Simulation summary

the gas-phase dissociative electron attachment e⁻ + Pt(OH)(Me-amd) → Pt(Me-amd) + OH⁻, Me-amd: N,N'-dimethylacetamidinato by ωB97M-V//ωB97X-D3(BJ) (remark: not checked against measurements) → thermodynamic threshold energy at 0 K 2.40 eV
the gas-phase dissociative electron attachment e⁻ + SiCl3(OSiMe3) → SiCl2(OSiMe3) + Cl⁻ by CCSD(T)//ωB97X-D3(BJ) (remark: not checked against measurements) → thermodynamic threshold energy at 0 K 1.32 eV
gas-phase dissociative electron attachment e⁻ + Cr(acac) → Cr⁻ + acac, acac: acetylacetonato by CCSD(T)//ωB97X-D3(BJ) (remark: not checked against measurements) → thermodynamic threshold energy at 0 K 3.01 eV
the gas-phase dissociative electron attachment e⁻ + Sc(NMe2)2(OH) → Sc(NMe2)2⁻ + OH by ωB97M-V//ωB97X-D3(BJ) (remark: not checked against measurements) → thermodynamic threshold energy at 0 K 4.98 eV
gas-phase electron-impact dissociative ionization Sb(NCO)3 + e⁻ → NCO⁺ + Sb(NCO)2 + 2e⁻ by PBE0-D3(BJ)//ωB97X-D3(BJ) (remark: not checked against measurements) → thermodynamic threshold energy at 0 K 15.07 eV
gas-phase dissociative electron attachment e⁻ + BMe2(OCH2CF3) → BMe(OCH2CF3) + CH3⁻ by CCSD(T)//ωB97X-D3(BJ) (remark: not checked against measurements) → thermodynamic threshold energy at 0 K 4.35 eV
gas-phase ion-pair formation e⁻ + TeMe(OtBu) → Te(OtBu)⁺ + CH3⁻ + e⁻ by B2GP-PLYP-D3(BJ)//ωB97X-D3(BJ) (remark: not checked against measurements) → thermodynamic threshold energy at 0 K 10.05 eV
the gas-phase dissociative electron attachment e⁻ + Sc(NH2)(NEtMe)2 → Sc(NEtMe)2⁻ + NH2 by PBE0-D3(BJ)//ωB97X-D3(BJ) (remark: not checked against measurements) → thermodynamic threshold energy at 0 K 3.71 eV